{"compound": "NbVI6 (niobium vanadium iodide)", "space_group": "P-31m", "method": "r2SCAN+D3(BJ)", "lattice constant a [Å]": 7.149, "lattice constant c [Å]": 6.520}
{"compound": "GeBi4STe6", "space_group": "P-3m1", "system": "Te-site Br (BrTe) (site 3 of 3), 1 of 18 replaced", "method": "r2SCAN+rVV10", "lattice constant a [Å]": 4.339, "lattice constant c [Å]": 23.86, "mean distance from the doped site to its 6 nearest neighbours [Å]": 3.229, "change in volume per atom [%]": 0.747}
{"compound": "Pt3TaTeSe7", "space_group": "Pm", "method": "r2SCAN+D3(BJ)", "lattice constant a [Å]": 5.865, "lattice constant b [Å]": 3.688, "lattice constant c [Å]": 12.59, "density [g/cm³]": 8.825, "mean distance to the nearest neighbour [Å]": 2.521, "β of the conventional cell [°]": 91.12}
{"compound": "Ca5AuSi2 (calcium gold silicide)", "space_group": "Fmmm", "system": "Si-site Ga (GaSi), 1 of 8 replaced", "method": "DFT-PBEsol", "lattice constant a [Å]": 10.64, "lattice constant b [Å]": 10.71, "lattice constant c [Å]": 14.88, "mean distance from the doped site to its nearest neighbour [Å]": 2.458, "change in volume per atom [%]": 0.544}
{"compound": "LiNbO3-type ZnSnO3", "space_group": "R3c", "system": "Na substituting for Sn, 1 in 8", "method": "DFT-r2SCAN", "lattice constant a [Å]": 5.266, "lattice constant c [Å]": 14.10, "mean distance from the doped site to its 6 nearest neighbours [Å]": 2.264, "change in volume per atom [%]": 0.401}
{"compound": "MgGa2GeN4", "space_group": "Pmm2", "method": "DFT-HSE06", "lattice constant a [Å]": 3.178, "lattice constant b [Å]": 6.479, "lattice constant c [Å]": 4.501, "density [g/cm³]": 5.238, "mean distance to the nearest neighbour [Å]": 1.880, "mean distance from Ge to its 4 nearest neighbours [Å]": 1.881}
{"compound": "Y2HfRh2 intermetallic", "space_group": "P4/mbm", "method": "DFT-r2SCAN", "lattice constant a [Å]": 7.029, "lattice constant c [Å]": 4.366, "density [g/cm³]": 8.655, "mean distance to the nearest neighbour [Å]": 2.779, "shortest distance between two atoms [Å]": 2.713}
{"compound": "Bi2Sb2S3Te3", "space_group": "Pm", "method": "r2SCAN+D3(BJ)", "lattice constant a [Å]": 7.164, "lattice constant b [Å]": 4.139, "lattice constant c [Å]": 10.48, "density [g/cm³]": 6.284, "mean distance to the nearest neighbour [Å]": 2.791, "β of the conventional cell [°]": 104.1}
{"compound": "SrNbNO2", "space_group": "Ima2", "system": "N-site S (SN), 1 of 6 replaced", "method": "DFT-r2SCAN", "lattice constant a [Å]": 8.020, "lattice constant b [Å]": 5.859, "lattice constant c [Å]": 5.933, "mean distance from the doped site to its nearest neighbour [Å]": 2.433, "change in volume per atom [%]": 3.613}
{"compound": "Ba2VPO7", "space_group": "Cm", "method": "DFT-HSE06", "lattice constant a [Å]": 7.738, "lattice constant b [Å]": 10.19, "lattice constant c [Å]": 4.991}
{"compound": "MgScRhIn3 intermetallic", "space_group": "Pmma", "system": "Sc-site Ta (TaSc), 1 of 4 replaced", "method": "DFT-r2SCAN", "lattice constant a [Å]": 9.044, "lattice constant b [Å]": 3.381, "lattice constant c [Å]": 7.787, "mean distance from the doped site to its 11 nearest neighbours [Å]": 3.120, "change in volume per atom [%]": -3.539}
{"compound": "Ti3SnC (titanium tin carbide)", "space_group": "Pm-3m", "method": "DFT-r2SCAN", "lattice constant a [Å]": 4.230, "density [g/cm³]": 6.020, "mean distance to the nearest neighbour [Å]": 2.290, "mean distance from Sn to its 12 nearest neighbours [Å]": 2.991}